First-principles data

| compound | case | functional | remark | result |
|---|---|---|---|---|
| Al3O3N (amorphous) | reaction Al-N + HCl → Al-Cl + H-N of one molecule with one Al-N bond, at one 1.84 Å bond picked as typical, with the attacked Al bonded to 1 O and 3 N, and the leaving N to 4 Al at angles of 102°, 107° and 118° to the bond | PBE0-D3(BJ) on r2SCAN+rVV10 geometries | the same calculation in r2SCAN+rVV10 missed its lab check on reaction energies; a learned potential made the glass; other bonds change too; the search is unsure in glasses with a metal; the molecule falls apart with no barrier; the attacked bond doesn't fully break; includes a lasting rearrangement of the glass | reaction energy (from the free gas and the empty glass, negative if favourable) 1.80 eV |
| bixbyite-structure In2O3(111) surface hydroxylated with 3.4 bridge-bonded OH per nm² | reaction O-H* + SiMe3(NMe2) → O-SiMe3* + HNMe2 (first ligand exchange), 1.78 nm² cell | HSE06-D3(BJ)//r2SCAN+rVV10 | r2SCAN+rVV10 missed its lab check on barriers; a lower path may exist; the saddle may be that of another motion | activation barrier (largest rise from a minimum to a saddle) 0.83 eV; transition-state energy (relative to the separated reactants) -0.23 eV; reverse barrier (largest rise from a minimum to a saddle) 0.72 eV |
| reactant complex of the gas-phase oxidative addition CuCp + HCl → CuHCpCl | singlet | PBE0-D3(BJ)//ωB97X-D3(BJ) | not checked against measurements | enthalpy at 298 K relative to the separated reactants -69.1 kJ/mol |
| CH3CH2OH* → CH3CHOH* + H* on Ir(111) already carrying 2.9 × 10¹⁴ PF3/cm² | 1.03 nm² cell | rev-vdW-DF2 | - | C-H distance in the transition state (breaking bond) 1.63 Å; magnitude of the transition state's imaginary frequency (rigid slab) 722 cm-1; net Bader charge on the adsorbate in the transition state 0.21 e; zero-point correction to the forward barrier -0.18 eV |